Calculated properties

When tetragonal Sn3Ba4O10(100) surface (#139) (top layer Sn3Ba4O10, then Sn3Ba4O10) is calculated with r2SCAN, the theoretical gap at face is 1.20 eV. When rhombohedral SnNiF6(10-14) surface (#148) (top layer half a layer of F, then half a layer of F and NiSnF2) is calculated with r²SCAN+U, the theoretical gap at face is 3.83 eV. We ran r²SCAN+rVV10 on trigonal magnesium bismuthide(0001) surface (top layer half a layer of Mg, then Bi) and found that its theoretical gap at face is 0.26 eV.